the gas-phase electron-impact dissociative ionization Ag(NH₃) + e⁻ → Ag⁺ + NH₃ + 2e⁻ was studied in ωB97M-V//ωB97X-D3(BJ) (remark: not checked against measurements), where its thermochemical threshold energy at 0 K equals 7.50 eV. One H2 molecule in amorphous SiO2 with one OH group to six Si (modelled as Si36O75H6) (at one cell's bottleneck, in a ring of 9 Si and 9 O atoms, centred 1.75 Å from the nearest atom of the undisturbed glass, closest contact H to H 2.06 Å) was studied in r2SCAN+rVV10 (remark: not checked against measurements; the glass is a bond-switching model), where its barrier to permeation (highest point of the easiest path through the glass, relative to the free gas) equals 0.30 eV, its barrier to diffusion (highest point of the easiest path through the glass, relative to the lowest site) equals 0.44 eV and its zero-point correction to the barrier to permeation equals 0.13 eV.